compound & symmetry & method & result \\
\hline
InGa$_{3}$Se$_{4}$ (indium gallium selenide) & Pm, no. 6 & the study of doping limits (r2SCAN+rVV10, against HSE06's band edges) & p-type dopability limit above the valence band edge -0.58 eV \\
ZnBeSi2N4 & Pc & the study of doping limits (r2SCAN+rVV10, against HSE06's band edges) & p-type dopability limit above the valence band edge 1.72 eV; n-type doping limit (E$_{CBM}$ − E$_{F}$) 1.858 eV \\
BiOS$_{2}$Sm & P4/nmm, no. 129 & the study of doping limits (r2SCAN+rVV10, against HSE06's band edges) & p-type dopability limit above the valence band edge 0.30 eV; n-type doping limit (E$_{CBM}$ − E$_{F}$) -0.35 eV \\
Mg$_{3}$HgTe$_{4}$ (magnesium mercury telluride) & I-42m, no. 121 & the study of doping limits (r2SCAN+rVV10, against HSE06's band edges) & p-type dopability limit above the valence band edge 0.30 eV; n-type doping limit (E$_{CBM}$ − E$_{F}$) 0.34 eV \\
K$_{2}$SO$_{4}$ (potassium sulfate) & Pnma, no. 62 & the study of doping limits (r2SCAN, against HSE06's band edges) & p-type dopability limit above the valence band edge 0.50 eV \\
magnesium aluminate spinel & Fd-3m, no. 227 & the study of doping limits (r2SCAN, against HSE06's band edges) & p-type dopability limit above the valence band edge 2.44 eV; n-type doping limit (E$_{CBM}$ − E$_{F}$) 1.14 eV \\
Mg$_{2}$ZnO$_{3}$ (magnesium zinc oxide) & Cmc2$_{1}$, no. 36 & the study of doping limits (r2SCAN, against HSE06's band edges) & p-type dopability limit above the valence band edge 0.21 eV; n-type doping limit (E$_{CBM}$ − E$_{F}$) -0.80 eV; lower of the n-type and p-type doping limits -0.80 eV \\
Ca$_{2}$Sn$_{3}$O$_{8}$ (calcium tin oxide) & C2/m, no. 12 & the study of doping limits (r2SCAN, against HSE06's band edges) & p-type dopability limit above the valence band edge 1.40 eV; n-type doping limit (E$_{CBM}$ − E$_{F}$) -0.36 eV \\
rocksalt thallium chloride & Fm-3m, no. 225 & the study of doping limits (r2SCAN+rVV10, against HSE06's band edges) & p-type dopability limit above the valence band edge 0.03 eV \\
AsCa$_{2}$MgN & P2$_{1}$/m, no. 11 & the study of doping limits (r2SCAN, against HSE06's band edges) & p-type dopability limit above the valence band edge -0.16 eV; n-type doping limit (E$_{CBM}$ − E$_{F}$) -0.02 eV \\
Mg$_{2}$HgCdSe$_{4}$ (magnesium mercury cadmium selenide) & P-4m2, no. 115 & the study of doping limits (r2SCAN+rVV10, against HSE06's band edges) & p-type dopability limit above the valence band edge 0.08 eV; n-type doping limit (E$_{CBM}$ − E$_{F}$) -0.24 eV \\
MgHgTe$_{2}$ (magnesium mercury telluride) & R3m, no. 160 & the study of doping limits (r2SCAN, against HSE06's band edges) & p-type dopability limit above the valence band edge 0.02 eV \\
Ag$_{2}$GeMgS$_{4}$ & Pc, no. 7 & the study of doping limits (r2SCAN, against HSE06's band edges) & p-type dopability limit above the valence band edge 0.55 eV; n-type doping limit (E$_{CBM}$ − E$_{F}$) 0.94 eV \\
CuIn5Te8 & P-42m & the study of doping limits (r2SCAN+rVV10, against HSE06's band edges) & p-type dopability limit above the valence band edge 0.46 eV; n-type doping limit (E$_{CBM}$ − E$_{F}$) 0.199 eV \\
As$_{4}$Se$_{3}$Te$_{3}$ & Cm, no. 8 & the study of doping limits (r2SCAN+rVV10, against HSE06's band edges) & p-type dopability limit above the valence band edge -0.03 eV; lower of the n-type and p-type doping limits -0.03 eV \\
K$_{2}$SrZn$_{2}$O$_{4}$ (potassium strontium zinc oxide) & Pnna, no. 52 & the study of doping limits (r2SCAN, against HSE06's band edges) & p-type dopability limit above the valence band edge 0.98 eV; n-type doping limit (E$_{CBM}$ − E$_{F}$) 1.31 eV \\
scheelite-type holmium orthovanadate & - & the study of doping limits (r2SCAN, against HSE06's band edges) & p-type dopability limit above the valence band edge 1.24 eV; n-type doping limit (E$_{CBM}$ − E$_{F}$) -0.304 eV \\
K$_{2}$O$_{7}$Se$_{2}$ & C2/c, no. 15 & the study of doping limits (r2SCAN, against HSE06's band edges) & p-type dopability limit above the valence band edge 1.61 eV \\
K$_{2}$SrTa$_{2}$O$_{7}$ (potassium strontium tantalum oxide) & I4/mmm, no. 139 & the study of doping limits (r2SCAN, against HSE06's band edges) & p-type dopability limit above the valence band edge 1.29 eV \\
CaFe2O4-type strontium indate & - & the study of doping limits (r2SCAN, against HSE06's band edges) & p-type dopability limit above the valence band edge 0.86 eV; n-type doping limit (E$_{CBM}$ − E$_{F}$) -0.51 eV \\
AgHg$_{2}$InSe$_{4}$ (silver mercury indium selenide) & I-42m, no. 121 & the study of doping limits (r2SCAN+rVV10, against HSE06's band edges) & p-type dopability limit above the valence band edge 0.42 eV; n-type doping limit (E$_{CBM}$ − E$_{F}$) -0.56 eV \\
BrCN$_{3}$Pr$_{2}$ & Cmmm, no. 65 & the study of doping limits (r2SCAN, against HSE06's band edges) & p-type dopability limit above the valence band edge 0.56 eV \\
Sb$_{2}$OS$_{2}$ (antimony oxysulfide) & P-1, no. 2 & the study of doping limits (r2SCAN+rVV10, against HSE06's band edges) & p-type dopability limit above the valence band edge 0.71 eV \\
BaGa$_{2}$GeS$_{6}$ (BGGS) & P1, no. 1 & the study of doping limits (r2SCAN, against HSE06's band edges) & p-type dopability limit above the valence band edge 1.47 eV; n-type doping limit (E$_{CBM}$ − E$_{F}$) 1.614 eV \\
AgAlSnS$_{4}$ (silver aluminum tin sulfide) & P4$_{1}$22, no. 91 & the study of doping limits (r2SCAN, against HSE06's band edges) & p-type dopability limit above the valence band edge 0.79 eV; n-type doping limit (E$_{CBM}$ − E$_{F}$) -0.02 eV \\
SrBeSbH & P4/nmm & the study of doping limits (r2SCAN+rVV10, against HSE06's band edges) & p-type dopability limit above the valence band edge -0.31 eV; n-type doping limit (E$_{CBM}$ − E$_{F}$) 0.33 eV \\
chalcopyrite copper aluminum ditelluride & - & the study of doping limits (r2SCAN+rVV10, against HSE06's band edges) & p-type dopability limit above the valence band edge -0.33 eV; n-type doping limit (E$_{CBM}$ − E$_{F}$) 1.44 eV \\
Ga$_{2}$MgN$_{4}$Si & Pmn2$_{1}$, no. 31 & the study of doping limits (r2SCAN, against HSE06's band edges) & p-type dopability limit above the valence band edge 1.66 eV; n-type doping limit (E$_{CBM}$ − E$_{F}$) 0.658 eV \\
In$_{5}$Sb$_{3}$SnTe & C222$_{1}$, no. 20 & the study of doping limits (r2SCAN+rVV10, against HSE06's band edges) & p-type dopability limit above the valence band edge 0.27 eV; n-type doping limit (E$_{CBM}$ − E$_{F}$) -0.15 eV \\
Cd$_{3}$BeTe$_{4}$ (cadmium beryllium telluride) & I-42m, no. 121 & the study of doping limits (r2SCAN+rVV10, against HSE06's band edges) & p-type dopability limit above the valence band edge -0.44 eV; n-type doping limit (E$_{CBM}$ − E$_{F}$) 0.31 eV; max(n-type doping limit below CBM, p-type doping limit above VBM) 0.31 eV \\
CuMg$_{2}$AlSe$_{4}$ (copper magnesium aluminum selenide) & Pmn2$_{1}$, no. 31 & the study of doping limits (r2SCAN, against HSE06's band edges) & p-type dopability limit above the valence band edge 0.73 eV; n-type doping limit (E$_{CBM}$ − E$_{F}$) 1.09 eV; lower of the n-type and p-type doping limits 0.73 eV \\
Bi$_{2}$CdO$_{4}$ (bismuth cadmium oxide) & I4$_{1}$/amd, no. 141 & the study of doping limits (r2SCAN, against HSE06's band edges) & p-type dopability limit above the valence band edge 1.74 eV; n-type doping limit (E$_{CBM}$ − E$_{F}$) 1.04 eV \\